Computed values

Compound; Space group; Method; Compression modulus [GPa]
TaMoFe4; P-3m1; MACE-MPA-0 (machine-learned potential); 192
B11 AgTi; P4/nmm, #129; PBEsol; 122